substitutional N on an O site with added H near the amorphous SiO2/amorphous InGaZnO4 interface, 6.3 Å into the a-InGaZnO4 from interface 2 by HISS (remark: one site in one model; includes a wider rearrangement of the stack; not checked against measurements) → E_bind of H (isolated-atom reference, positive = stable against loss of the atom), same charge +1 with and without the atom 3.46 eV
PF3 adsorbed on the Al-terminated Ni2Al3(10-11) surface by detailed balance with unit sticking on rev-vdW-DF2 (remark: this method missed its lab check on binding energies; an adsorbate has partly split; some starts fell apart, so it may be short-lived) → log10(k_des/s⁻¹) at 200 °C -2.6, log10(k_des/s⁻¹) at 300 °C 0.6, log10(k_des/s⁻¹) at 400 °C 2.9